Simulation summary

In3GaO6 [#206], O self-interstitial | HSE06 | trap level Et − Ev (+/0): 0.73 eV | donor ionization energy (+/0): 2.02 eV | trap level Et − Ev (0/2−): 2.12 eV | trap depth Ec − Et (0/2−): 0.62 eV
Ag2CdSnS4 [I-42m], N on S's site | DD-RSH-CAM | acceptor ionization energy (0/−): 1.02 eV | trap depth Ec − Et (0/−): 0.71 eV
AgCuS (silver copper sulfide) [#63], Ag vacancy defect | HSE06 | acceptor ionization energy (0/−): 0.04 eV | trap depth Ec − Et (0/−): 0.98 eV
CaAlTaO5 [C2/c], Tb on Ca's site | r2SCAN with HSE06 band edges (remark: further charges may be stable; 4f levels left out) | trap level Et − Ev (+/0): 4.80 eV | donor ionization energy (+/0): 0.74 eV
Cu2P7 [#12], S substitutional on P, site 8j at 0.12 0.34 0.17 | r2SCAN with HSE06 band edges | trap level Et − Ev (+/0): 0.29 eV | donor ionization energy (+/0): 1.00 eV | acceptor ionization energy (0/−): 0.95 eV | trap depth Ec − Et (0/−): 0.34 eV
BaHgSe2 [#26], Se self-interstitial | HSE06 (remark: further charges may be stable) | trap level Et − Ev (2+/0): 0.42 eV | trap depth Ec − Et (2+/0): 1.14 eV
Cs2LiScCl6 [#166], Cs vacancy defect, site 6c at 0 0 0.29 | r2SCAN+rVV10 with HSE06 band edges (remark: further charges may be stable) | acceptor ionization energy (0/−): 1.29 eV | trap depth Ec − Et (0/−): 4.12 eV
w-aluminum nitride, Be–Y complex (Be(Al)–Y(Al)) | PBE0 (remark: the host may rearrange around Be_Al–Y_Al(+1)) | trap level Et − Ev (+/0): 0.69 eV